Simulation summary

1. Fe7O12 in R-3: DFT-HSE06 band gap by HSE06 0.00 eV
2. Sr2CO4 in Pnma: DFT-r2SCAN magnetic moment 0.00 μB/atom
3. Ba2Sr(PO4)2 in R3m: r2SCAN+rVV10 density 5.08 g/cm³, energy above competing phases 16 meV/atom, cohesive energy 6.00 eV/atom
4. TiRuTe in F-43m: DFT-r2SCAN volume 18.9 Å³/atom
5. barium nitride in R-3c: DFT-r2SCAN formation energy -0.50 eV/atom [lab value: Ba3N2 (phase not stated): formation enthalpy = -376.6 kJ/mol]
6. potassium fluoride in Fm-3m: DD-r2SCANH calculated band gap 12.21 eV [lab value: band gap = 10.7 eV (rocksalt)]
7. Li6AsTeI in Cmcm: r2SCAN+rVV10 density 3.15 g/cm³, energy above competing phases 27 meV/atom, cohesive energy 2.89 eV/atom
8. Hf4CuP4 in P-6m2: DFT-r2SCAN formation energy -1.19 eV/atom